{"compound": "LaOSe", "space_group": "Cmce", "method": "r2SCAN shifted to the HSE06 gap", "theoretical onset–gap separation (E_onset − E_gap) [eV]": 0.92, "direct optical absorption onset E_onset at 10 μm⁻¹ [eV]": 2.87, "α at 589 nm (direct transitions only) [per μm]": 0.00, "theoretical maximum power conversion efficiency of a 0.5 μm thick solar cell from direct absorption [%]": 8.6}
{"compound": "C13H15ClN2O4", "space_group": "P-1", "method": "r2SCAN+rVV10 shifted to the HSE06 gap", "theoretical onset–gap separation (E_onset − E_gap) [eV]": 0.05, "direct optical absorption onset E_onset at 10 μm⁻¹ [eV]": 2.61, "α at 589 nm (direct transitions only) [per μm]": 0.00, "theoretical maximum power conversion efficiency of a 0.5 μm thick solar cell from direct absorption [%]": 10.4}